r2SCAN+rVV10 run on Tl2Se5 (space group C2/m) finished: calculated band gap = 0.44 eV
HSE06 run on cubic carnegieite NaAlSiO4 finished: calculated band gap = 6.36 eV
HSE06 run on Ba2Sr(BO3)2 (space group C2/m) finished: calculated band gap = 5.33 eV
r2SCANh run on HgBeSe2 (space group I-42d) finished: calculated band gap = 1.92 eV
r2SCANh run on Cr11Si24As (space group F222) finished: calculated band gap = 0.00 eV
HSE06 run on TbP3S6 (space group P2_1/m) (remark: 4f levels left out) finished: calculated band gap = 0.96 eV
DD-r2SCANH with spin-orbit coupling run on Lu6Ge4O17 (space group P2/c) finished: calculated band gap = 6.80 eV
r2SCAN+rVV10 run on Rb2In7Bi (space group P4mm) finished: calculated band gap = 0.00 eV
DD-RSH-CAM with spin-orbit coupling run on RhAsTe (space group P2_13) finished: calculated band gap = 0.77 eV
HSE06 run on Ba4Hf3O10 (space group I4/mmm) finished: calculated band gap = 5.21 eV
rev-vdW-DF2 run on DyHCl2 (space group P63/mmc) (remark: 4f levels left out) finished: calculated band gap = 4.13 eV
r2SCAN run on InSbO4 (space group Cmmm) finished: calculated band gap = 1.42 eV
evGW0 run on Bi15ScZr8O40 (space group P1) finished: calculated band gap = 3.45 eV
r2SCAN run on Zr2TiAl3 (space group P4/mmm) finished: calculated band gap = 0.00 eV
r2SCAN run on FePd7 (space group I4/mmm) finished: calculated band gap = 0.00 eV
HSE06 run on pyrochlore cadmium pyrotantalate finished: calculated band gap = 3.65 eV [experiment: band gap 3.35 eV]
HSE06 run on Sr2Ir3O8 (space group C2/m) finished: calculated band gap = 1.43 eV
HSE06 run on FeVTe2 (space group P-3m1) finished: calculated band gap = 0.95 eV
HSE06 run on PdBe16Sn8Ge7As32 (space group P2) finished: calculated band gap = 0.00 eV
r2SCAN+rVV10 run on Mo3I8 (space group P-3m1) finished: calculated band gap = 0.00 eV
HSE06 with spin-orbit coupling run on Hg3Bi4Sb2 (space group P-1) finished: calculated band gap = 0.00 eV
HSE06 run on Tl2Cu2Zr3Se8 (space group C2/m) finished: calculated band gap = 1.14 eV
HSE06 run on PbNdO (space group P4/nmm) (remark: 4f levels left out) finished: calculated band gap = 0.00 eV
HSEsol run on Cs4LaSc3P8S28 (space group C2) finished: calculated band gap = 3.15 eV
HSE06 run on ordered Bi2Te2.5S0.5 (space group R-3m) finished: calculated band gap = 0.70 eV
r2SCANh run on Zn7In16VO32 (space group P-43m) finished: calculated band gap = 0.00 eV
DD-r2SCANH with spin-orbit coupling run on BaZnGaF7 (space group P21/c) finished: calculated band gap = 10.75 eV
an optimally tuned hybrid with spin-orbit coupling run on Y2O2Te (space group I4/mmm) finished: calculated band gap = 2.04 eV
PBE0 run on SrZn7Hf8F48 (space group R-3), no spin finished: calculated band gap = 9.42 eV
r2SCAN run on Al2Ti5N3 (space group R-3m), spin polarization neglected finished: calculated band gap = 0.00 eV
HSE06 run on ScGa (space group Pm-3m) finished: calculated band gap = 0.00 eV
HSE06 run on Li2Ba2HfSe5 (space group C2/m) finished: calculated band gap = 1.59 eV